formula; space group; case; functional; remark; result
Ti6As2O; C2/m; -; DFT (LDA); -; density of states N(E) averaged over approximately E_F ± 0.4 eV 0.747 states/eV per atom
Ti6Al2O; P-3m1; -; SevenNet-0 (machine-learned potential); -; lowest q = 0 optical phonon frequency ν_opt (minus sign if imaginary) 24.99 cm⁻¹
Hf2Ta2C3N; #47; neutral hafnium vacancy (V_Hf) (next to 6 C), 32-atom supercell, referenced to the pure elements; DFT (PBEsol); -; formation enthalpy 6.16 eV
Pt4Ni3Sn; #139; (100) face, 5.8 Å thick film; DFT (r2SCAN); doubtful; specific surface energy 1.90 J/m²
ordered Hf0.6Zr0.4SSe; #8; atomically thin sheet, number of layers: 1; sX-LDA; -; ionisation energy 6.45 eV
TlCoBiCl6; #149; -; DFT (r2SCAN); -; largest single-site spin moment (m_max) 2.649 Bohr magnetons
RbK2ReO4; #82; -; DFT (LDA); -; heat of formation -1.89 eV per atom
Ni7Zn3; C2/m; (010) surface, 7.2 Å film; HISS; doubtful: the cells may be in different spin or electronic states, so their differences needn't come from the stated change; "density of states N(E) averaged over approximately E_F ± 0.2 eV 0.196 states/eV per atom; spin polarisation near the Fermi level 8.67 %; largest single-site spin moment (m_max) 0.975 Bohr magnetons"
B3N2As; #156; neutral nitrogen interstitial (N_i), 48-atom supercell, referenced to the pure elements; SOGGA; doubtful: it includes the strain energy of another functional's geometry; formation enthalpy 1.84 eV
Sc2PtPdGa4; Amm2; -; PET-OMAD-S (machine-learned potential); -; "Hill shear modulus 49.52 GPa; E_Hill 130.1 GPa; Poisson's ratio (Hill) 0.314; longitudinal acoustic velocity (polycrystalline average) 4.655 km/s; transverse wave speed c_T in a polycrystalline solid 2.424 km/s; Debye temperature from elastic constants 317.2 K"
Pt8In; #139; (100) face, 16.8 Å thick film; hybrid DFT (HSE06); -; calculated band gap 0.00 eV
GaAl2P3; #20; -; DFT (r2SCAN); -; heat of formation -0.67 eV per atom